Relaxed structures from a DFT study of these cases:
- tetrakis(dimethylamido)hafnium adsorbed on aminated monoclinic HfO2(001), with 3.8 bridging NH2 and 3.8 bridging OH per nm²
- the reaction O-H* + Hf(NMe2)4 → O-Hf(NMe2)3* + HNMe2 (Hf(NMe2)4 = tetrakis(dimethylamido)hafnium) on aminated monoclinic HfO2(001), with 3.8 bridging NH2 and 3.8 bridging OH per nm²
- the reaction Hf(NMe2)4 → HfC8H24N4(H)* (in which the surface's O-H bond parts, with what it took from the surface in brackets; Hf(NMe2)4 = tetrakis(dimethylamido)hafnium) on aminated monoclinic HfO2(001), with 3.8 bridging NH2 and 3.8 bridging OH per nm²
- the reaction N-H* + Hf(NMe2)4 → N-Hf(NMe2)3* + HNMe2 (Hf(NMe2)4 = tetrakis(dimethylamido)hafnium) on aminated monoclinic HfO2(001), with 3.8 bridging NH2 and 3.8 bridging OH per nm²

They can include metastable forms and reference structures, such as a clean host or a free molecule. Learned potentials proposed many of the starting structures, and made any amorphous part.

A slab (C6H41Hf33N11O64), relaxed in r2SCAN+rVV10 with the first 40 atoms held:
155
Lattice="10.179 0 0 0 10.3684 0 0 0 35" pbc="T T F"
H 4.284 1.05 6.001
H 9.374 1.047 6
H 4.287 6.232 6
H 9.374 6.232 6.001
H 3.098 2.048 6.49
H 8.188 2.046 6.488
H 3.101 7.232 6.486
H 8.187 7.23 6.488
N 3.767 1.36 6.815
N 8.857 1.359 6.814
N 3.769 6.544 6.813
N 8.856 6.543 6.814
O 4.429 3.962 7.258
O 9.518 3.962 7.258
O 4.428 9.146 7.258
O 9.518 9.146 7.258
H 0.518 0.019 7.366
H 5.608 0.019 7.366
H 0.519 5.203 7.366
H 5.607 5.203 7.37
O 1.145 0.739 7.639
O 6.234 0.739 7.64
O 1.146 5.924 7.638
O 6.234 5.924 7.642
Hf 2.993 4.974 8.156
Hf 8.082 4.974 8.157
Hf 2.992 10.158 8.157
Hf 8.082 10.158 8.157
Hf 5.071 2.412 8.382
Hf 10.161 2.412 8.382
Hf 5.071 7.597 8.382
Hf 10.16 7.596 8.382
O 1.775 3.385 8.637
O 6.864 3.384 8.637
O 1.775 8.568 8.637
O 6.864 8.569 8.637
O 3.574 1.24 9.471
O 8.664 1.239 9.47
O 3.574 6.424 9.47
O 8.663 6.423 9.471
O 4.041 3.893 9.768
O 9.126 3.896 9.77
O 4.04 9.082 9.776
O 9.129 9.084 9.785
O 0.774 1.705 10.344
O 5.874 1.684 10.32
O 0.774 6.889 10.333
O 5.877 6.871 10.318
Hf 2.471 2.773 10.658
Hf 7.555 2.768 10.65
Hf 2.451 7.979 10.659
Hf 7.552 7.961 10.659
Hf 4.7 0.224 11.11
Hf 9.805 0.218 11.127
Hf 4.698 5.407 11.098
Hf 9.784 5.407 11.1
O 1.332 4.312 11.342
O 6.401 4.283 11.365
O 1.343 9.52 11.363
O 6.418 9.491 11.368
O 3.124 6.524 12.036
O 8.223 6.524 12.036
O 3.134 1.329 12.059
O 8.221 1.336 12.061
O 3.631 3.825 12.325
O 8.705 3.84 12.321
O 3.624 9.042 12.336
O 8.718 9.034 12.36
O 5.45 0.882 13.004
O 0.327 6.019 13.005
O 5.433 6.064 12.978
O 0.329 0.841 13.063
Hf 2.054 4.931 13.246
Hf 7.13 4.936 13.259
Hf 7.148 10.139 13.273
Hf 2.091 10.158 13.327
Hf 4.283 2.377 13.74
Hf 9.362 2.412 13.712
Hf 4.246 7.579 13.68
Hf 9.409 7.575 13.709
O 0.978 8.576 13.932
O 0.895 3.439 13.99
O 5.97 8.645 13.984
O 5.968 3.479 14.08
O 2.735 1.296 14.641
O 7.781 1.274 14.642
O 2.701 6.441 14.585
O 7.81 6.432 14.578
O 3.182 3.923 14.875
O 8.275 3.937 14.902
O 3.276 9.139 14.982
O 8.262 9.098 14.975
O 4.983 6.879 15.621
O 10.089 7.012 15.697
O 5.013 1.78 15.795
O 9.999 1.88 15.759
Hf 1.674 2.731 15.945
Hf 6.653 7.903 15.87
Hf 1.724 7.957 15.929
Hf 6.795 2.753 15.997
Hf 8.912 0.218 16.197
Hf 3.725 5.365 16.196
Hf 8.847 5.454 16.198
O 0.629 9.741 16.346
Hf 3.893 0.202 16.535
O 0.506 4.478 16.624
H 1.246 0.088 16.716
O 5.613 4.454 16.712
H 1.133 5.179 16.934
O 5.736 9.388 16.861
O 2.246 1.194 17.119
H 6.198 5.147 17.074
O 2.354 6.415 17.114
O 7.555 6.641 17.142
O 7.459 1.216 17.236
N 2.908 3.803 17.49
N 8.052 3.887 17.55
N 2.79 8.969 17.628
H 3.558 3.094 17.792
H 8.683 8.287 17.84
H 8.771 3.241 17.857
N 8.603 9.297 17.95
H 3.255 8.218 18.119
H 2.402 4.1 18.316
H 2.172 9.404 18.302
H 5.399 2.758 18.371
H 7.553 4.162 18.39
H 4.865 7.484 18.409
H 9.271 9.535 18.682
Hf 6.651 10.108 18.694
N 4.68 0.78 18.771
H 9.249 1.527 19.14
C 4.951 2.172 19.172
H 5.89 6.315 19.238
C 5.363 7.275 19.359
H 4.03 2.676 19.489
N 6.283 8.335 19.7
C 3.823 0.246 19.847
H 2.802 0.647 19.758
H 3.782 9.529 19.834
H 5.637 2.216 20.027
H 4.586 7.123 20.127
N 7.65 0.716 20.237
C 8.836 1.532 20.153
H 7.763 6.972 20.338
H 8.645 2.586 20.419
C 7.208 7.85 20.709
H 4.208 0.545 20.83
H 9.626 1.176 20.836
H 7.934 8.617 20.978
C 7.162 0.685 21.601
H 6.686 7.538 21.627
H 6.301 0.018 21.692
H 6.852 1.683 21.953
H 7.932 0.328 22.303

A slab (H24Hf32N8O64), relaxed in r2SCAN+rVV10 with the first 40 atoms held:
128
Lattice="10.179 0 0 0 10.3684 0 0 0 35" pbc="T T F"
H 4.284 1.05 6.001
H 9.374 1.047 6
H 4.287 6.232 6
H 9.374 6.232 6.001
H 3.098 2.048 6.49
H 8.188 2.046 6.488
H 3.101 7.232 6.486
H 8.187 7.23 6.488
N 3.767 1.36 6.815
N 8.857 1.359 6.814
N 3.769 6.544 6.813
N 8.856 6.543 6.814
O 4.429 3.962 7.258
O 9.518 3.962 7.258
O 4.428 9.146 7.258
O 9.518 9.146 7.258
H 0.518 0.019 7.366
H 5.608 0.019 7.366
H 0.519 5.203 7.366
H 5.607 5.203 7.37
O 1.145 0.739 7.639
O 6.234 0.739 7.64
O 1.146 5.924 7.638
O 6.234 5.924 7.642
Hf 2.993 4.974 8.156
Hf 8.082 4.974 8.157
Hf 2.992 10.158 8.157
Hf 8.082 10.158 8.157
Hf 5.071 2.412 8.382
Hf 10.161 2.412 8.382
Hf 5.071 7.597 8.382
Hf 10.16 7.596 8.382
O 1.775 3.385 8.637
O 6.864 3.384 8.637
O 1.775 8.568 8.637
O 6.864 8.569 8.637
O 3.574 1.24 9.471
O 8.664 1.239 9.47
O 3.574 6.424 9.47
O 8.663 6.423 9.471
O 4.038 3.898 9.775
O 9.128 3.897 9.775
O 4.038 9.082 9.775
O 9.128 9.081 9.775
O 0.783 1.689 10.327
O 5.872 1.689 10.327
O 0.782 6.873 10.327
O 5.872 6.874 10.328
Hf 2.464 2.776 10.657
Hf 7.553 2.776 10.657
Hf 2.464 7.96 10.657
Hf 7.553 7.96 10.657
Hf 4.698 0.223 11.11
Hf 9.787 0.223 11.11
Hf 4.698 5.408 11.11
Hf 9.787 5.407 11.11
O 1.319 4.298 11.371
O 6.409 4.299 11.37
O 1.319 9.482 11.37
O 6.409 9.483 11.37
O 3.128 1.333 12.047
O 8.217 1.333 12.046
O 3.128 6.517 12.046
O 8.217 6.517 12.046
O 3.625 3.84 12.332
O 8.714 3.84 12.332
O 3.624 9.024 12.332
O 8.714 9.024 12.332
O 0.341 0.871 13.014
O 5.43 0.871 13.014
O 0.341 6.055 13.014
O 5.43 6.055 13.014
Hf 2.056 4.949 13.269
Hf 7.146 4.949 13.269
Hf 2.057 10.134 13.269
Hf 7.146 10.134 13.269
Hf 4.288 2.403 13.722
Hf 9.377 2.403 13.722
Hf 4.288 7.586 13.722
Hf 9.377 7.587 13.722
O 0.892 3.468 14.036
O 5.981 3.469 14.036
O 0.892 8.652 14.036
O 5.981 8.653 14.036
O 2.71 1.278 14.612
O 7.799 1.278 14.611
O 2.71 6.462 14.611
O 7.799 6.462 14.611
O 3.188 3.939 14.903
O 8.277 3.94 14.902
O 3.188 9.124 14.902
O 8.277 9.124 14.902
O 4.963 1.817 15.755
O 10.052 1.818 15.754
O 4.962 7.002 15.754
O 10.052 7.002 15.755
Hf 1.679 2.759 15.988
Hf 6.769 2.758 15.988
Hf 1.679 7.943 15.988
Hf 6.769 7.942 15.987
Hf 3.752 0.213 16.227
Hf 8.841 0.214 16.227
Hf 3.752 5.398 16.227
Hf 8.841 5.398 16.228
O 0.525 4.453 16.693
O 5.614 4.453 16.692
O 0.525 9.637 16.692
O 5.615 9.636 16.693
H 1.146 5.171 16.987
H 6.236 5.171 16.986
H 1.147 10.356 16.986
H 6.236 10.354 16.988
O 2.316 1.225 17.139
O 7.405 1.225 17.139
O 2.315 6.409 17.138
O 7.404 6.408 17.138
N 2.983 3.823 17.559
N 8.072 3.823 17.559
N 2.983 9.007 17.559
N 8.075 9.006 17.557
H 3.647 3.13 17.882
H 8.736 3.129 17.881
H 3.646 8.313 17.882
H 8.742 8.313 17.876
H 2.462 4.128 18.373
H 7.551 4.128 18.373
H 2.462 9.313 18.373
H 7.556 9.307 18.374

A slab (C8H48Hf33N12O64), relaxed in r2SCAN+rVV10 with the first 40 atoms held:
165
Lattice="10.179 0 0 0 10.3684 0 0 0 35" pbc="T T F"
H 4.284 1.05 6.001
H 9.374 1.047 6
H 4.287 6.232 6
H 9.374 6.232 6.001
H 3.098 2.048 6.49
H 8.188 2.046 6.488
H 3.101 7.232 6.486
H 8.187 7.23 6.488
N 3.767 1.36 6.815
N 8.857 1.359 6.814
N 3.769 6.544 6.813
N 8.856 6.543 6.814
O 4.429 3.962 7.258
O 9.518 3.962 7.258
O 4.428 9.146 7.258
O 9.518 9.146 7.258
H 0.518 0.019 7.366
H 5.608 0.019 7.366
H 0.519 5.203 7.366
H 5.607 5.203 7.37
O 1.145 0.739 7.639
O 6.234 0.739 7.64
O 1.146 5.924 7.638
O 6.234 5.924 7.642
Hf 2.993 4.974 8.156
Hf 8.082 4.974 8.157
Hf 2.992 10.158 8.157
Hf 8.082 10.158 8.157
Hf 5.071 2.412 8.382
Hf 10.161 2.412 8.382
Hf 5.071 7.597 8.382
Hf 10.16 7.596 8.382
O 1.775 3.385 8.637
O 6.864 3.384 8.637
O 1.775 8.568 8.637
O 6.864 8.569 8.637
O 3.574 1.24 9.471
O 8.664 1.239 9.47
O 3.574 6.424 9.47
O 8.663 6.423 9.471
O 4.039 3.891 9.769
O 9.127 3.897 9.774
O 4.045 9.084 9.766
O 9.125 9.082 9.788
O 0.777 1.693 10.334
O 5.874 1.695 10.33
O 0.781 6.877 10.327
O 5.87 6.881 10.326
Hf 2.46 7.968 10.645
Hf 2.466 2.771 10.654
Hf 7.56 2.772 10.659
Hf 7.546 7.968 10.665
Hf 4.712 0.219 11.107
Hf 9.786 0.226 11.125
Hf 4.704 5.398 11.096
Hf 9.782 5.412 11.105
O 1.318 4.301 11.358
O 6.419 4.293 11.357
O 1.318 9.497 11.356
O 6.438 9.513 11.367
O 3.143 1.333 12.04
O 3.125 6.513 12.031
O 8.221 6.529 12.04
O 8.206 1.337 12.089
O 3.625 3.837 12.327
O 8.72 3.833 12.337
O 3.619 9.024 12.297
O 8.717 9.043 12.378
O 0.34 0.869 13.026
O 5.439 0.862 13.031
O 0.329 6.048 13.012
O 5.435 6.035 12.975
Hf 2.032 4.922 13.258
Hf 7.158 4.943 13.261
Hf 2.07 10.147 13.261
Hf 7.163 10.156 13.307
Hf 4.251 7.546 13.648
Hf 4.302 2.404 13.721
Hf 9.391 7.596 13.732
Hf 9.37 2.4 13.756
O 5.99 8.61 13.923
O 0.902 3.426 14.02
O 0.92 8.642 14
O 5.994 3.479 14.053
O 2.753 1.263 14.6
O 2.681 6.436 14.581
O 7.809 6.447 14.587
O 7.79 1.284 14.722
O 3.183 3.911 14.894
O 8.292 3.953 14.92
O 3.226 9.102 14.86
O 8.264 9.144 15.022
O 4.953 6.904 15.606
O 10.086 7.022 15.728
O 5.006 1.834 15.763
O 10.064 1.799 15.771
Hf 1.715 7.949 15.945
Hf 6.628 7.981 15.859
Hf 1.706 2.708 15.99
Hf 6.788 2.788 16.013
Hf 3.893 0.148 16.202
Hf 3.73 5.371 16.195
Hf 8.817 5.498 16.22
Hf 8.859 0.251 16.369
O 0.505 4.459 16.616
O 5.642 9.496 16.635
O 0.574 9.639 16.623
O 5.619 4.49 16.695
H 1.121 5.159 16.94
H 1.196 10.346 16.939
H 6.209 5.195 17.038
O 2.431 1.197 17.106
O 2.347 6.421 17.123
O 7.459 6.654 17.149
O 7.452 1.334 17.349
N 8.075 3.935 17.527
N 3.032 8.984 17.528
N 2.956 3.821 17.558
H 8.814 3.267 17.713
H 3.582 3.11 17.915
H 3.637 8.241 17.857
H 7.703 8.543 18.127
N 8.385 9.294 18.11
H 9.258 8.802 18.283
H 2.483 9.29 18.321
H 7.612 4.089 18.414
H 2.446 4.191 18.351
H 5.604 9.618 18.421
H 5.427 2.704 18.741
H 1.057 2.705 19.026
H 1.714 0.506 19.201
N 9.88 1.087 19.187
H 0.571 9.524 19.298
H 4.297 0.895 19.371
H 9.572 3.186 19.411
N 5.769 9.743 19.432
Hf 7.824 0.664 19.49
H 5.946 4.191 19.534
C 0.754 0.182 19.618
C 0.151 2.422 19.578
H 6.722 7.855 19.647
C 5.763 3.115 19.696
H 4.956 7.822 19.835
C 4.616 0.078 20.018
C 5.865 8.405 20.035
H 3.766 9.769 20.148
N 6.93 2.417 20.168
H 4.92 3.052 20.406
H 0.411 2.454 20.65
H 0.848 0.173 20.717
H 9.359 8.6 20.703
H 4.886 0.489 20.991
H 7.863 4.118 21.022
H 5.983 8.503 21.113
C 7.507 3.113 21.304
N 8.058 10.129 21.354
C 8.842 8.937 21.602
H 8.358 2.563 21.711
H 8.208 8.102 21.945
H 6.778 3.249 22.118
H 6.679 0.956 22.402
H 9.6 9.095 22.386
C 7.325 0.093 22.557
H 6.69 9.624 22.896
H 8.002 0.322 23.396
